{"formula": "Ga2AlN3", "sg": "Cmc2_1, no. 36", "xc": "r²SCANh", "formation energy [eV/atom]": -1.00}
{"formula": "stannite copper magnesium tin sulfide", "xc": "r2SCAN", "formation energy [eV/atom]": -0.73}
{"formula": "Mg8In", "sg": "I4/mmm", "xc": "r²SCAN with the coupling to phonons", "Sommerfeld coefficient γ in r2SCAN, with any correction for spin-orbit coupling [mJ/(mol K²)]": 10.12}
{"formula": "Nd2CdO2Se2", "sg": "P4_2/nmc, no. 137", "xc": "r²SCAN with independent particles and HSE06's gap, where absorption reaches 1 per μm", "photon energy at which absorption reaches 1 per μm [eV]": 3.07}